* a-SiO₂ with a surface Si-CH₃ concentration of 4.1 × 10¹⁴ cm⁻², etch step (*O)3Si(CH3) + HF(g) + NH3(g) → (*O)3SiF + CH4(g) + NH3(g) (HF replacing CH3, with NH3 as the proton's relay), at the silicon atom originally bound to oxygen at 1.61, 1.64 and 1.66 Å and to carbon at 1.84 Å, with the 1.84 Å bond being cleaved, 1.45 nm² slab model: r2SCAN+rVV10 (remark: may include the release of crowding strain; one patch of a glass that a learned potential made; one site of one small amorphous model) highest occupied energy level of the slab relative to vacuum after the reaction step and removal of any gaseous product -7.38 eV, slab LUMO energy vs. vacuum after reaction, with any gas-phase product removed -1.38 eV, Δμ per cell along the outward normal (final minus initial surface, any gaseous product removed) -0.23 e Å
* H-covered Si(110) with one adatom bound to each topmost Si, etch step (*Si)(*SiH)2SiH + MeOH(g) → (*Si)(*SiH)2Si(OCH3) + H2(g) (MeOH replacing H), simulation cell of 1.25 nm²: r2SCAN+rVV10 (remark: its k-points omit Γ, so the gap may be too wide) vacuum-referenced highest occupied eigenvalue of the slab prior to the step -5.31 eV, lowest unoccupied orbital energy of the initial slab on the absolute vacuum scale -3.23 eV, highest occupied energy level of the slab relative to vacuum after the reaction step and removal of any gaseous product -5.06 eV